First-principles data

r²SCAN run on tetragonal Sc2Ge2O7 (I-42d) finished: net magnetic moment = 0.00 μB per atom
r²SCAN+rVV10 run on orthorhombic GaAl2Sb3 (Imm2) finished: net magnetic moment = 0.00 μB per atom
r²SCAN+rVV10 run on trigonal MnCl2 (P-3m1) finished: net magnetic moment = 0.00 μB per atom
HSE run on GaAl3P4 (P63mc) finished: net magnetic moment = 0.00 μB per atom
r²SCAN run on orthorhombic LaPd3Si (Imma) finished: net magnetic moment = 0.00 μB per atom
r²SCAN run on orthorhombic BaAg2SnS4 (I222) finished: net magnetic moment = 0.00 μB per atom
r²SCAN run on orthorhombic MnCo3B2 (Fmm2) finished: net magnetic moment = 1.10 μB per atom
r²SCAN+rVV10 run on rhombohedral CsAc3Sb2Te2 (R-3m) finished: net magnetic moment = 0.00 μB per atom
r²SCAN run on tetragonal AcHO (P4/nmm) finished: net magnetic moment = 0.00 μB per atom
r²SCAN+rVV10 run on TlP (P-3m1) finished: net magnetic moment = 0.00 μB per atom
r²SCAN run on monoclinic Na2La14Ge7Te8 (C2/m) finished: net magnetic moment = 0.00 μB per atom
r²SCAN run on monoclinic Ca3La2Te2O12 (P2_1/c) finished: net magnetic moment = 0.00 μB per atom
r²SCAN+rVV10 run on BiRu3O9 (R-3) finished: net magnetic moment = 0.00 μB per atom
GGA-PBEsol run on hexagonal Zr12Pb5C8 (P6_3/mmc) finished: net magnetic moment = 0.00 μB per atom
r²SCAN+U run on triclinic VW11O33 (P1) (remark: the magnetic order is undecided) finished: net magnetic moment = 0.09 μB per atom
r²SCAN+rVV10 run on orthorhombic Hg2Cd6ZnTe3Se6 (Imm2) finished: net magnetic moment = 0.00 μB per atom